Computed values

## SnGaPd₄Ba₂ (space group Pnnm)
r²SCAN+rVV10 results
ΔHf: -0.7 eV per atom

## NaVSiO4 (space group Cmc21)
the learned potential PET-OMATPES, at its own relaxed structure and not DFT's results
equilibrium volume predicted by a machine-learned interatomic potential: 9.21 Å^3/atom
formation energy (MLIP relaxation, no DFT): -2.481 eV per atom
ML-predicted energy above hull at the ML-relaxed geometry: 208 meV atom⁻¹

## BiLi₅O₅ (space group C2/m)
r²SCAN results
calculated density: 4.65 g/cc
E_hull (compound itself excluded from the hull): 0 meV atom⁻¹
crystal binding energy relative to isolated atoms: 3.99 eV per atom

## Hg₂CsI₅ (space group R32), element: Cs
a learned potential, harmonic, on a structure that the potential relaxed and DFT didn't results
lowest zone-center optical phonon frequency (MLIP, imaginary shown as negative): -9 cm^-1
MLIP highest zone-center phonon frequency without the non-analytical correction: 164 cm^-1
lowest phonon frequency at cell-doubling wavevectors from a machine-learning potential (negative if imaginary): -7 cm^-1
frequency of the most unstable phonon mode with a machine-learned interatomic potential (negative, or 0 if all modes are stable): -9 cm^-1
highest phonon wavenumber calculated with a machine-learning force field: 169 cm^-1